DFT results

When Ta(CH3)2(NH)Cl adsorbed on N-terminated ε-TaN(10-11) is calculated with rev-vdW-DF2 (remark: some starts fell apart, so it may be short-lived), the smallest bond length between Ta of the adsorbate and N of the surface is 2.25 Å, the minimum Ta-Ta bond length between adsorbate and surface is 2.91 Å, the smallest bond length between C of the adsorbate and Ta of the surface is 2.37 Å, the smallest bond length between H of the adsorbate and Ta of the surface is 2.12 Å, the smallest bond length between N of the adsorbate and Ta of the surface is 2.10 Å and the r_max(Ta–C), adsorbate-internal bonds is 2.29 Å.